Calculated properties

GaInBN3 [P3m1]
functional: DFT-PBEsol
calculated density: 6.095 g/cm3
mean nearest-neighbour distance: 1.773 Å
cell parameter a: 3.100 Å
c-axis length: 7.769 Å
mean radius of the first coordination shell around the nitrogen site: 1.893 Å

ordered Sc0.5Al0.5N [P3m1]
functional: PET-MAD-S 1.6 (machine-learned potential)
mean atomic volume: 12 Å3/atom

Al3As2Sb [Imm2], ε_[010] = +1%, uniaxial
functional: DFT-PBEsol
energy difference ΔE with respect to the unstrained lattice: 0.699 meV atom⁻¹
uniaxial stress (tension positive): 0.920 GPa

Ge3C [R3m], pressure: 8 GPa
functional: PET-MAD-S 1.6 (machine-learned potential)
mean atomic volume: 16 Å3/atom

ZrHfO4 [P4/mmm]
functional: HSE06@PBE
calculated band gap Eg: 5.3 eV

ordered Hf0.5Zr0.5Se2, freestanding sheet, +2% uniaxial strain along the shortest lattice vector
functional: PET-MAD-S 1.6 (machine-learned potential)
lowest zone-center optical phonon frequency (negative if imaginary): 55.92 1/cm

PdCo5 [P-6m2]
functional: DFT (LDA)
magnetization M: 1.4 μB/atom

ScBN2 [Cm], +2% (001) biaxial strain
functional: CHGNet 0.3.0 (machine-learned potential)
mean atomic volume: 10 Å3/atom

Dion–Jacobson layered perovskite Nb2LaCsO7
functional: HSE06@PBE
calculated band gap Eg: 3.5 eV

ordered W0.25Mo0.75Se0.25Te1.75 [P3m1], under biaxial strain of +1.5% in the (0001) plane, other dimensions fixed
functional: rVV10
electron effective mass m*: 0.51 m_0

ZrSi3O8 [R3m]
functional: DFT-r2SCAN
remark: doubtful: it includes the strain energy of another functional's geometry
E_form: -3.1 eV/atom

TaTi [P-6m2]
functional: DFT-PBEsol
DOS near EF (about ±0.2 eV): 1.443 states/eV per atom
mean Fermi velocity ⟨vF⟩: 3.287 10⁵ m/s